| formula | space group | case | functional | result |
|---|---|---|---|---|
| La4CoCl5 | C2/m | - | PBEsol | cell volume per atom 29 Å³/atom |
| MgSnN2 | - | (100) film, t_film ≈ 9 Å, surface ∥ parent {10-10}_hex, Si replacing the outermost Sn | HSE06 | IP 5.5 eV |
| MoPt3 | P4/mmm | - | OFR2 | DOS within ~0.4 eV of E_F 0.824 states/eV per atom |
| Mg5Zn4Al4 | I4/m | - | PET-OMAD-S (machine-learned potential) | cell volume per atom 18 Å³/atom |
| (001) Na2HgF4 surface | C2/m | 5.1 Å thick film | HSE06 | computed minimum direct band gap 4.525 eV |
| CdCoC2O6 | R-3 | - | r²SCAN | maximum atom-resolved spin moment 2.668 μ_B |
| Nb4B2SnGe | P-6m2 | - | BEEF-vdW | DOS within ~0.2 eV of E_F 0.509 states/eV per atom |
| SrNi5P2 | Immm | - | r²SCAN | heat of formation -0.6 eV per atom |